Computed values

Hf3TaC4 (P4/mmm) by DFT-r2SCAN -> calculated density 13.12 g/cm^3, avg. NN distance rNN 2.266 Å, unit-cell edge length a 3.249 Å, lattice constant c 9.168 Å, ⟨d⟩ from the Ta site to its 6 NNs 2.276 Å
GaAl3As2Bi2 (Cm) by DFT-r2SCAN -> calculated density 5.479 g/cm^3, avg. NN distance rNN 2.537 Å, unit-cell edge length a 14.17 Å, b 4.248 Å, lattice constant c 7.349 Å, angle β between the conventional lattice vectors a and c 100.0 °
BaPdZn2 (R-3m) by DFT-r2SCAN -> calculated density 6.447 g/cm^3, avg. NN distance rNN 2.767 Å, unit-cell edge length a 4.420 Å, lattice constant c 17.11 Å, ⟨d⟩ from the Pd site to its 6 NNs 2.590 Å
Na2TeBr6 (Fm-3m) by DFT-r2SCAN -> calculated density 3.611 g/cm^3, avg. NN distance rNN 2.933 Å, unit-cell edge length a 10.63 Å, ⟨d⟩ from the Na site to its 12 NNs 3.758 Å
ZrPdCu4 (F-43m) by DFT-r2SCAN -> calculated density 9.286 g/cm^3, avg. NN distance rNN 2.557 Å, unit-cell edge length a 6.862 Å, ⟨d⟩ from the Pd site to its 16 NNs 2.876 Å
Mn5Ru (Cmmm) by DFT-PBEsol (remark: doubtful) -> calculated density 9.154 g/cm^3, avg. NN distance rNN 2.496 Å, unit-cell edge length a 3.591 Å, b 10.86 Å, lattice constant c 3.496 Å, ⟨d⟩ from the Ru site to its 12 NNs 2.532 Å
Cu2GaTlS4 (I-42m) by DFT-r2SCAN -> calculated density 5.403 g/cm^3, avg. NN distance rNN 2.336 Å, unit-cell edge length a 5.504 Å, lattice constant c 10.74 Å, ⟨d⟩ from the Tl site to its 4 NNs 2.581 Å
Na2Li2CaP2 (R-3m) by DFT-PBEsol -> calculated density 2.007 g/cm^3, avg. NN distance rNN 2.718 Å, unit-cell edge length a 4.372 Å, lattice constant c 24.27 Å, ⟨d⟩ from the Ca site to its 14 NNs 3.078 Å